Simulation summary

Within B3LYP, LuKO2 [R-3m, #166] is found to have a computed band gap of 5.61 eV.

ZrHf3CN3 [Pm-3m, #221] was studied in HSE06, where its computed band gap equals 0.00 eV.

Within evGW0@PBEsol, AuAlS2 [C2/c] (-1.5% biaxial strain in the (001) plane) is found to have a computed band gap of 1.29 eV.

Ca5Sb2OTe [P4/mmm] was studied in LDA, where its computed band gap equals 0.65 eV.

Within DD-r2SCANH, PbSn2SiO8 [C2/m, #12] is found to have a computed band gap of 2.82 eV.

Within HSE06+D3(BJ), SnHfS4 [P-3m1, #164] (1/1 superlattice) is found to have a computed band gap of 1.92 eV.

TaMo4N5 [Amm2] was studied in OFR2, where its computed band gap equals 0.00 eV.

ordered CdGeAs1.5P0.5 [C2, #5] was studied in HSE06, where its computed band gap equals 0.74 eV.

Within HSE06, Sn7S2Se2Te3 [R-3m, #166] (same cell size and shape as Pb7S2Se2Te3) is found to have a computed band gap of 0.17 eV.

ordered SbSI0.75Cl0.25 [Cm, #8] (same cell size and shape as Sb4Se4I3Cl) was studied in HSE06+D3(BJ), where its computed band gap equals 1.65 eV.

Within DD-PBE0, Mg5S3Se2 [Cm] (+1.2% biaxial strain in the (001) plane) is found to have a computed band gap of 4.54 eV.

TiPt2Se3Te3 [P3m1] (on the lattice of HfPt2Se3Te3) was studied in HSE12+SOC, where its computed band gap equals 0.00 eV.